Computed values

At the HSE06 on r²SCAN+rVV10 geometries level, polar orthorhombic (Pca21) ZrO2 with Ge on 6.25% of the cation sites (stress-free, one quasi-random Zr30Ge2O64 cell, uniform polarization reversal with the polar and spacer layers swapping roles) shows a calculated band gap (at the transition state) of 5.66 eV.

At the HSE06 on r²SCAN geometries level, an In atom (bonded to 5 O; to 6 O without the defect; 3.72 Å from the defect) at an O vacancy (charge +2; the missing O was bonded to 4 In; nearest metals In at 2.0 Å, In at 2.2 Å, In at 2.5 Å, Ga at 3.2 Å and In at 3.5 Å) in amorphous ternary oxide containing indium and gallium in a mole ratio of 1 to 2 (remark: such values missed their lab check, which had only other elements; a learned potential made the glass; includes a lasting rearrangement of the glass) shows a quadrupole coupling C_Q of ¹¹⁵In of -435 MHz.

At the RPBE-D3//r²SCAN+rVV10 level, BCl3 adsorbed on bare monoclinic HfO2(001) (coverage 0.95 per nm², intact) (remark: not checked against measurements; the surface is metastable, as it has a lower form; at best metastable, as a reacted form is lower in r2SCAN+rVV10; a bond of the surface opens) shows an adsorption energy (negative if bound) of -2.11 eV.

According to ωB97X-D3(BJ), gaseous GaBr3 (name: gallium tribromide) has a Ga-Br distance (center to ligand) of 2.249 Å and a Br-Ga-Br angle of 120 degrees.

At the optB88-vdW//r²SCAN+rVV10 level, a full inhibitor layer of butanoic acid (bound by nPrCOOH → C4H7O2* + ½ H2) on bare (111) face of copper (surface cell area 1.48 nm², 6.1 molecules nm⁻²) (remark: r2SCAN+rVV10 missed its lab check on layers' densities and losses) shows a mean reaction energy per molecule of -0.87 eV and a reaction energy of putting back the most weakly held molecule of -0.81 eV.

According to rev-vdW-DF2, the Al(CH3CH(CH2)CH3)2 surface species on the Al-terminated (100) facet of RuAl has a net Bader charge on the adsorbate of 0.21 e, a work function change on adsorption (one adsorbate per 1.07 nm²) of -0.20 eV and a highest harmonic wavenumber of the adsorbate of 2995 cm-1.

At the HSE06 level, oxygen-vacancy–nitrogen complex near the interface of an amorphous HfO2 film on amorphous InGa3Zn2O8 (z = 0.1 Å into amorphous HfO2, with z = 0 at interface 2) (remark: one site in one model; its depth differs with its charge) shows a net spin moment (charge state +4) of 1 μB, a length of the N atom's shortest bond, to O (charge state +4) of 1.303 Å, an intrinsic atomic orbital (IAO) charge of the N atom (charge state +4) of -0.01 e and a largest Hirshfeld spin of one atom, on N (charge state +4) of 0.56 μB.

At the scalar-relativistic r²SCAN level, a free pair of neutral molybdenum and iridium atoms (lowest-energy state found, zero impact parameter, as a function of c.m. collision energy) (remark: not checked against measurements) shows a distance of closest approach (at 300 eV) of 0.952 Å, a distance of closest approach (at 1000 eV) of 0.723 Å and a distance of closest approach (at 3000 eV) of 0.530 Å.

According to RPBE//rev-vdW-DF2, CH3NCH adsorbed on Sc/Si-terminated ScSi(010) (axes c < a < b) (remark: the same calculation in rev-vdW-DF2 missed its lab check) has a formation energy (against CH4(g), NH3(g) and H2(g)) of 2.84 eV.

At the HSE06 on r²SCAN geometries level, an extra Sn atom in organosilicate glass (SiCOH) with CH2 as a quarter of its bridges (midgap Fermi level) (remark: not checked against measurements; the glass is a bond-switching model; no lower charge was tried) shows a most stable charge state of 0.00 e.

At the HSE06 on r²SCAN+rVV10 geometries level, GaN:Sc (8.33 cat%), layered hexagonal structure with the layers fixed flat (lattice-matched in plane to wurtzite (0001), biaxially strained by -2%, one SQS supercell (Ga44Sc4N48)) (remark: not checked against measurements) shows a highest filled level relative to the wurtzite film's (aligned at the anions) of 0.01 eV and a lowest empty level relative to the wurtzite film's (aligned at the anions) of -0.17 eV.

At the PBEsol ΔSCF on r²SCAN+rVV10 geometries level, a surface Ga atom (bonded to 3 O, and to C of the adsorbate; 2.4 Å below the adsorbate-free surface's top heavy atom) beside reacted GaEt3 (split into C4H10Ga (on O) and C2H5 (on Ga)) on bare a-InGaZnO4 (0.86 nm⁻² coverage) (remark: its lab check passed, but had no case like this; one small patch, and a learned potential made the glass; its calibration, in a metal, may not carry over; other products may be lower) shows a core-level Ga 2p3/2 binding energy (from the vacuum level of the adsorbate-free surface, calibrated to one measured line) of 1122.54 eV.

At the ωB97M-V/SMD//B3LYP-D4 level, cleavage of the Si–O bond in Si(CH3)2(OH)-OSi(OH)3, a molecular model of low-k organosilicate glass, by aqueous HF (1 M etchant, 3 more waters treated explicitly, associative channel) (remark: this method missed its lab check) shows a Gibbs energy of the reactant complex relative to the separated reactants (25 °C) of 13.7 kJ/mol, a Gibbs energy of the first transition state relative to the separated reactants (Si-F forms, 25 °C) of 84.6 kJ/mol, a Gibbs energy of the intermediate relative to the separated reactants (adduct, 25 °C) of 69.5 kJ/mol, a Gibbs energy of the second transition state relative to the separated reactants (Si-O breaks and H transfer, 25 °C) of 76.4 kJ/mol and a Gibbs energy of the product complex relative to the separated reactants (25 °C) of 7.4 kJ/mol.

At the PBE0-D3(BJ)//ωB97X-D3(BJ) level, the gas-phase dissociative electron attachment e⁻ + TiCpF3 → TiF3⁻ + Cp (remark: not checked against measurements) shows a thermochemical threshold energy at 0 K of 2.17 eV.

At the r²SCAN+rVV10//rev-vdW-DF2 level, the elementary step N(CH3)2* → CH3NCH2* + H* at the Ni/Si-terminated (111) surface of NiSi (remark: not checked against measurements) shows a reaction energy (each species adsorbed separately) of -0.76 eV.

At the PBEsol ΔSCF on r²SCAN geometries level, C_{O}-N_{O} in alpha-Al2O3 (charge +3, atom: N with 1 C at 1.29 Å and 3 Al at 1.93 to 2.15 Å, part of the defect) (remark: such values missed their lab check) shows a core-level N 1s binding-energy shift (relative to N on O's site at charge -1) of 5.22 eV.

At the rev-vdW-DF2 level, the reaction Ru(CH2CHCHCH2)(PhEt)* → Ru(CH2CHCHCH)(PhEt)* + H* on Ru(0001) (PhEt: ethylbenzene) (remark: this method puts whole depositions too far uphill) shows a reaction energy (each species adsorbed separately) of -0.86 eV.

According to PBEsol ΔSCF on HSE06 geometries, a Si atom (bonded to 3 O at 1.60 to 1.63 Å and 1 N at 1.70 Å; 3.0 Å from the defect's centre; 0.9 Å into the amorphous Si4O5N2 from the interface) at an N vacancy (charge -1; 3.0 Å into the amorphous Si4O5N2 from the interface) in a stack of Si4O5N2/Si(001) stack (remark: atoms' shifts narrowly missed their lab check; one small model of the interface; atoms move off their sites; the frozen core made Si's shifts 12% too large in test molecules; includes this model's interface dipole) has a core-level Si 2p binding-energy shift (relative to the mean line inside the Si without the defect) of 2.46 eV, an initial-state part of the Si 2p shift (relative to the mean line inside the Si without the defect) of 0.89 eV and a final-state (screening) part of the Si 2p shift (relative to the mean line inside the Si without the defect) of 1.57 eV.

At the r²SCAN with HSE06 band edges level, the N_{i} defect in 4H-SiC (space group P6_3mc) (atoms exchanged with reservoirs of the pure elements) (remark: a lower state may be missing; not checked against measurements) shows a formation energy with Fermi level in mid gap of 3.95 eV and a most stable charge with Fermi level in mid gap of 0.00 e.

At the r²SCAN-D4//ωB97X-D3(BJ) level, the gas-phase dissociation acnac → CH3NCCHC(O)CH3 + CH3 (parent molecule: the neutral radical of the 4-methylamino-3-penten-2-onato ligand) (remark: not checked against measurements) shows a bond dissociation energy at 0 K of 1.52 eV.

According to r2SCAN, polar orthorhombic (Pca21) Hf0.5Zr0.5O2 with Gd on 6.25% of the cation sites and compensating vacancies on 1.56% of the O sites ((001) film at +1% biaxial strain, one quasi-random Hf15Zr15Gd2O63 cell, single domain, axis 1 the long one and 3 along the polarization as counted from fluorite) (remark: not checked against measurements) has an elastic constant C44 of 82 GPa, an elastic constant C55 of 67 GPa and an elastic constant C66 of 102 GPa.

According to rev-vdW-DF2, the band of the Si-H stretch of SiH2 bonded to C and Si (2 modes per cell) at the reacting site after the step SiH3CH3(g) → SiH2CH3* + H* (at the two atoms of one dimer (bare Si and bare Si)) on silicon (001) (clean, 2x1 reconstruction) (lateral cell size 2.4 nm²) (remark: not checked against measurements; the product may have lower forms) has an infrared intensity (per cell, field normal to the surface) of 14 km/mol.

At the optB88-vdW//rev-vdW-DF2 level, Al(CH3)2Cl2* decomposition to Al(CH3)Cl2* + CH3* on an Al-terminated γ-TiAl(110) slab (remark: the same calculation in rev-vdW-DF2 missed its lab check; no saddle was found on the path) shows an energy of the proposed path's top above the adsorbed reactant of 0.64 eV.

According to r2SCAN, an O atom (bonded to 4 Ga; 2.52 Å from the defect) at interstitial H (charge -1; as a hydroxyl; nearest metals Ga at 2.4 Å, Ga at 2.6 Å, Ga at 2.7 Å, Ga at 2.8 Å and Ga at 2.9 Å) in am-Ga2O3 (remark: not checked against measurements; a learned potential made the glass; metals trap two of the electrons, and in HSE06 such forms are almost never as stable as charge +1; includes a lasting rearrangement of the glass; without the cell's charged background, about 0.2 eV higher per unit of positive charge; with the core hole its sign may differ) has an initial-state O 1s binding-energy shift (relative to its element's mean in the defect-free film) of 0.18 eV and an initial-state O 1s binding-energy shift (relative to the same atom without the defect) of 0.37 eV.